TASK gives an O-vacancy defect near the Hf₀.₅Zr₀.₅O₂(100) (orthorhombic)/SiO₂ (amorphous) interface (1.8 Å into the orthorhombic Hf0.5Zr0.5O2 from interface 1, at a site bonded to 2 Hf + 1 Zr) (remark: one site in one model; the same calculation in HSE06 missed its lab check) a spacing of the (q/q−1) and (q+1/q) charge transition levels, U_eff = ε(q/q−1) − ε(q+1/q), at q = 0 of 1.38 eV and a spacing of the (q/q−1) and (q+1/q) charge transition levels, U_eff = ε(q/q−1) − ε(q+1/q), at q = -1 of -0.25 eV.
r2SCAN gives an O vacancy near the interface of amorphous Al2O3 on amorphous SiO2 (2.6 Å into the amorphous Al2O3 from interface 1, at a site bonded to 3 Al) (remark: one site in one model; the same calculation in HSE06 missed its lab check) a spacing of the (q/q−1) and (q+1/q) charge transition levels, U_eff = ε(q/q−1) − ε(q+1/q), at q = 0 of 1.94 eV.
HSE06 (relaxed in HSE06) gives amorphous Ga₂O₃ containing one interstitial O₂ molecule (at a site beside a void where it rests at charge 0 as a triplet O2 molecule, with O bonded to no metal, and O bonded to no metal) (remark: a learned potential made the glass; not checked against measurements, and a related check on crystals missed; one site in one model) an effective U parameter (correlation energy) of -0.07 eV.
r2SCAN predicts that a peroxide O-O dimer (self-trapped holes, defect charge +2) in amorphous Ga-Zn-O (2:1 Ga:Zn) (on atoms within a few Å of an O site at the top of the valence band, originally bonded to Ga at 1.82 Å, Zn at 1.90 Å, Zn at 1.93 Å) (remark: a learned potential made the glass; not checked against measurements, and a related check on crystals missed; a single hole may be bound too weakly; one site in one model; the holes would rather be in the valence band) has an effective U parameter (correlation energy) of 0.05 eV.
HSE06 predicts that a near-interfacial H_i defect in the Al₂O₃-on-4H-SiC(0001) structure (2.5 Å into the 4H-SiC from interface 1, the Si face, (0001), of 4H-SiC against Al2O3, bonded to 1 C + 1 Si at charge +1, bonded to 3 Si at charge -1) (remark: one site in one model; its depth differs with its charge; this method missed its lab check) has a spacing of the (q/q−1) and (q+1/q) charge transition levels, U_eff = ε(q/q−1) − ε(q+1/q), at q = 0 of -1.49 eV.
r2SCAN gives an O vacancy near the interface of amorphous Al2O3 on amorphous InGaZn4O7 (0.4 Å into the amorphous Al2O3 from interface 2, at a site bonded to 2 Al + 1 In) (remark: one site in one model; a nearby site is lower; a lower state of another sort isn't counted; includes a wider rearrangement of the stack; not converged with the cell's size; an unsure charge correction; a lower structure may be missing; the same calculation in HSE06 missed its lab check) a spacing of the (q/q−1) and (q+1/q) charge transition levels, U_eff = ε(q/q−1) − ε(q+1/q), at q = +1 of -1.24 eV.
DD-PBE0 predicts that nitrogen substituting for oxygen in amorphous InGaZnO₄ with a low density of 5.53 g/cm³ (at an O site originally bonded to Zn at 1.84 Å, Zn at 1.87 Å, In at 2.11 Å) (remark: a learned potential made the glass; not checked against measurements, and a related check on crystals missed; a single hole may be bound too weakly; one site in one model; may include the glass's own relaxation) has an effective U parameter (correlation energy) of 0.02 eV.
HSE06 predicts that missing O atom near the interface of amorphous HfO₂ with amorphous InGaZn₄O₇ (0.6 Å into the amorphous InGaZn4O7 from interface 1, at a site bonded to 1 Ga + 1 Hf + 1 Zn) (remark: one site in one model; a nearby site is lower; a lower state of another sort isn't counted; includes a wider rearrangement of the stack; not converged with the cell's size; a lower structure may be missing; this method missed its lab check) has a spacing of the (q/q−1) and (q+1/q) charge transition levels, U_eff = ε(q/q−1) − ε(q+1/q), at q = +1 of -0.91 eV.
HISS predicts that nitrogen substituting for oxygen in amorphous indium gallium oxide with In:Ga = 3:1 (at an O site originally bonded to Ga at 1.95 Å, In at 2.14 Å, In at 2.26 Å, In at 2.45 Å) (remark: a learned potential made the glass; not checked against measurements, and a related check on crystals missed; a single hole may be bound too weakly; one site in one model) has an effective U parameter (correlation energy) of 0.01 eV.
r2SCAN gives nitrogen substituting for oxygen in amorphous indium gallium oxide with In:Ga = 1:1 (mean over sites) (remark: a learned potential made the glass; not checked against measurements, and a related check on crystals missed; a single hole may be bound too weakly) an effective U parameter (correlation energy) of -0.01 eV.
r2SCAN gives nitrogen substituting for oxygen in amorphous indium zinc oxide with In:Zn = 1:3 (at an O site originally bonded to Zn at 1.97 Å, Zn at 1.99 Å, Zn at 2.06 Å, In at 2.22 Å) (remark: a learned potential made the glass; not checked against measurements, and a related check on crystals missed; a single hole may be bound too weakly; one site in one model) an effective U parameter (correlation energy) of 0.25 eV.
TASK gives oxygen vacancy near the Al₂O₃/GaN(0001) interface (2.7 Å into the amorphous Al2O3 from interface 1, the Ga face, (0001), of GaN against Al2O3, at a site bonded to 3 Al) (remark: one site in one model; includes a wider rearrangement of the stack; a nearby site is lower; a lower state of another sort isn't counted; the carrier is trapped on other atoms nearby; not converged with the cell's size; a lower structure may be missing; the same calculation in HSE06 missed its lab check) a spacing of the (q/q−1) and (q+1/q) charge transition levels, U_eff = ε(q/q−1) − ε(q+1/q), at q = +1 of -0.65 eV.